First-principles data

| Crystal | Symmetry | lab value | Functional | Remark | Result |
|---|---|---|---|---|---|
| LiNaH6Si4O12 | Cc | - | r²SCAN+D3(BJ) | - | average electronic part of the relative permittivity 2.323; isotropically averaged refractive index n(λ → ∞) 1.524 |
| La2S2Po | P-3m1 | - | DFT-PBEsol | - | average electronic part of the relative permittivity 8.256; isotropically averaged refractive index n(λ → ∞) 2.873 |
| TiZrThO6 | Cm | - | DFT-PBEsol | - | average electronic part of the relative permittivity 5.002; isotropically averaged refractive index n(λ → ∞) 2.237 |
| InCdPSe | R3m | - | EV93 | doubtful | average electronic part of the relative permittivity 7.896; isotropically averaged refractive index n(λ → ∞) 2.810 |
| PtPdCa2O6 | P312 | - | EV93 | - | average electronic part of the relative permittivity 4.869; isotropically averaged refractive index n(λ → ∞) 2.207 |
| Sn3Si3N8 | Cc | - | DFT-PBEsol | - | average electronic part of the relative permittivity 5.456; isotropically averaged refractive index n(λ → ∞) 2.336 |
| RbCsS2 | Imm2 | - | HLE16 | - | average electronic part of the relative permittivity 2.363; isotropically averaged refractive index n(λ → ∞) 1.537 |
| SnGeN2 | Ima2 | - | r²SCAN+D3(BJ) | - | average electronic part of the relative permittivity 9.171; isotropically averaged refractive index n(λ → ∞) 3.028 |
| CsRbAg6Te2S2 | Cm | - | DFT-PBEsol | - | average electronic part of the relative permittivity 5.446; isotropically averaged refractive index n(λ → ∞) 2.334 |
| GaGeO3 | P-31m | - | DFT-PBEsol | - | average electronic part of the relative permittivity 4.044; isotropically averaged refractive index n(λ → ∞) 2.011 |
| Ta2Cd3ZnN6 | C2/m | - | DFT-PBEsol | - | average electronic part of the relative permittivity 11.65; isotropically averaged refractive index n(λ → ∞) 3.413 |
| LiAlO2 (lithium metaaluminate) | R3m | LiAlO2 (phase not stated): refractive index 1.6223 (at 589 nm, middle principal value) | DFT-PBEsol | - | average electronic part of the relative permittivity 3.123; isotropically averaged refractive index n(λ → ∞) 1.767; Δn (n_e − n_o) -0.063 |
| Cs4CuAg3O4 | Fmm2 | - | DFT-PBEsol | doubtful | average electronic part of the relative permittivity 4.084; isotropically averaged refractive index n(λ → ∞) 2.021 |
| RaPdO2 | Cmcm | - | DFT (LDA) | doubtful | average electronic part of the relative permittivity 5.519; isotropically averaged refractive index n(λ → ∞) 2.349 |
| YBiSb4O8BrCl | I4mm | - | DFT-PBEsol | - | average electronic part of the relative permittivity 7.005; isotropically averaged refractive index n(λ → ∞) 2.647 |
| Mg2RaS3 | Immm | - | HLE16 | - | average electronic part of the relative permittivity 4.019; isotropically averaged refractive index n(λ → ∞) 2.005 |
| Al2B5N7 | R3m | - | AM05 | - | average electronic part of the relative permittivity 4.833; isotropically averaged refractive index n(λ → ∞) 2.199 |
| Ga2AlLi3O6 | Cm | - | DFT (r2SCAN) | - | average electronic part of the relative permittivity 3.191; isotropically averaged refractive index n(λ → ∞) 1.786 |
| MgBaSeSO8 | R3 | - | DFT-PBEsol | - | average electronic part of the relative permittivity 2.981; isotropically averaged refractive index n(λ → ∞) 1.727; Δn (n_e − n_o) -0.054 |
| Ag2KCs3SbAs | Pm | - | DFT-PBEsol | doubtful | average electronic part of the relative permittivity 7.225; isotropically averaged refractive index n(λ → ∞) 2.688 |
| Al2GeS | I-42d | - | EV93 | - | average electronic part of the relative permittivity 9.182; isotropically averaged refractive index n(λ → ∞) 3.030 |
| LiTaNb2O8 | P-1 | - | DFT-PBEsol | - | average electronic part of the relative permittivity 5.511; isotropically averaged refractive index n(λ → ∞) 2.348 |
| Cd3ZnO8 | R-3 | - | DFT-PBEsol | - | average electronic part of the relative permittivity 4.513; isotropically averaged refractive index n(λ → ∞) 2.124 |
| RhKSe2 | P-3m1 | - | DFT (LDA) | doubtful | average electronic part of the relative permittivity 12.36; isotropically averaged refractive index n(λ → ∞) 3.516 |